compound, space group, system, theory, remark, result
tetragonal V4CrFe, P4/mmm, +2% biaxial strain in the (001) plane, LDA, -, density of states N(E) averaged over approximately E_F ± 0.2 eV 0.689 states/eV per atom; energy relative to the unstrained structure 12.93 meV per atom; mean biaxial stress (tension positive) 8.894 GPa
cubic HfTa3CN3, Pm-3m, -, r2SCAN, -, density of states N(E) averaged over approximately E_F ± 0.2 eV 0.387 states/eV per atom
hexagonal PdCu, P-6m2, -, SCAN, -, density of states N(E) averaged over approximately E_F ± 0.2 eV 0.459 states/eV per atom; ⟨v_F⟩ 6.640 10⁵ m/s
orthorhombic NbRuNiCu, Pmmm, -, AM05, "doubtful: the average over energy may be far from the value at the Fermi level itself, and can even change the other way", density of states N(E) averaged over approximately E_F ± 0.2 eV 0.264 states/eV per atom